DFT results

LAK on r²SCAN geometries predicts that an O atom (bonded to 1 In and 2 Ga; 2.76 Å from the defect) at an O vacancy holding one H (charge +1; as H on metal; the missing O was bonded to 2 Ga and 1 Zn; nearest metals Ga at 1.9 Å, Zn at 2.7 Å, Ga at 3.1 Å, Zn at 3.2 Å and Ga at 3.3 Å) in low-density a-InGaZnO₄ (ρ = 5.24 g/cm³) (remark: such values missed their lab check; a learned potential made the glass) has a ¹⁷O quadrupolar coupling constant C_Q of 4.11 MHz.